crystal  case  theory  remark  result
perovskite CaTiO3 with 2 Sc for Ti and 1 O vacancy in 8 formula units  lowest arrangement found, stress-free, space group P1  r2SCAN+rVV10  not checked against measurements  O contribution to the valence band maximum 0.95; Ti character of the CBM 0.83; O character of the CBM 0.09; Sc character of the CBM 0.05
anatase TiO2 supercell of 8 formula units with 2 La and 1 Mo substituting for Ti  most favorable arrangement found, P1 symmetry, no external stress  r2SCAN+rVV10  not checked against measurements; the anatase cell is probably only metastable; the anatase cell is partly reconstructed  O contribution to the valence band maximum 0.94; Mo character of the CBM 0.67; O character of the CBM 0.18; Ti character of the CBM 0.08; La character of the CBM 0.07
superlattice of alternating (001) layers of perovskite SrTiO3 and SrSnO3  alternating 1 and 1 cation planes, zero stress, space group P1  r2SCAN+rVV10  not checked against measurements; its symmetry isn't settled  O contribution to the valence band maximum 0.98; Ti character of the CBM 0.92; O character of the CBM 0.06
(Y, F) co-substituted perovskite BaTiO3 (1 Y on Ti sites and 1 F on O sites per 8 formula units)  most favorable arrangement found, P1 symmetry, no external stress  r2SCAN+rVV10  not checked against measurements  O contribution to the valence band maximum 0.99; Ti character of the CBM 0.89; O character of the CBM 0.09
anatase polymorph of TiO2 with substitution of 1 Ti by Sr and 2 O by F in every 8 formula units  stress-free P-42m cell, most stable atomic arrangement found  r2SCAN+rVV10  not checked against measurements  O contribution to the valence band maximum 0.92; F contribution to the valence band maximum 0.05; Ti character of the CBM 0.98
rutile TiO2 with 1 Al for Ti and 1 Ta for Ti in 8 formula units  lowest arrangement found, (110) film clamped to the lattice of IrO2, space group Cm  r2SCAN+rVV10  not checked against measurements; for one orientation of the dopants  O contribution to the valence band maximum 1; Ti character of the CBM 0.90; O character of the CBM 0.06
anatase-type TiO2  (001) layer lattice-matched to SrRuO3 by in-plane strain, P41212 symmetry  r2SCAN+rVV10  not checked against measurements  O contribution to the valence band maximum 0.97; Ti character of the CBM 0.92; O character of the CBM 0.08
perovskite CaTiO3 with 1 Sc and 1 Nb both substituting for Ti per 8 formula units  most favorable arrangement found, P1 symmetry, no external stress  r2SCAN+rVV10  not checked against measurements  O contribution to the valence band maximum 0.95; Ti character of the CBM 0.77; Nb character of the CBM 0.18
SrTiO3 with the perovskite structure  (110) epilayer, biaxial strain +3%, SG Cc  r2SCAN+rVV10  not checked against measurements  O contribution to the valence band maximum 0.98; Ti character of the CBM 0.91; O character of the CBM 0.07
rutile TiO2  (111) film at 0% biaxial strain, space group P42/mnm  r2SCAN+rVV10  not checked against measurements  O contribution to the valence band maximum 0.97; Ti character of the CBM 0.96
rutile-structured TiO2 with 1 calcium substituted for titanium and 2 interstitially incorporated hydrogen per 8 formula units  lowest-energy configuration in the search, zero-stress geometry, symmetry Cm  r2SCAN+rVV10  not checked against measurements  O contribution to the valence band maximum 0.97; Ti character of the CBM 0.96
TiO2 in the rutile structure with Hf occupying 1 of the Ti sites in 8 formula units  (101) layer lattice-matched to MoO2 by in-plane strain, P1 symmetry  r2SCAN+rVV10  not checked against measurements; for one orientation of the dopants  O contribution to the valence band maximum 0.96; Ti character of the CBM 0.95